Simulation summary

GaAlAs<sub>2</sub>:Si (P-4m2, 6.25% of As sites, [Si] = 1.4×10²¹ cm⁻³), chemically ordered alloy, periodic neutral impurities, r2SCAN lattice of the undoped host, spin-orbit coupling neglected by LAK on r2SCAN geometries (remark: not checked against measurements) => dopant scattering potential for holes (rms matrix element times cell volume, between states 0.78 Å⁻¹ apart and 0.23 eV from the band edge) 100 eV Å³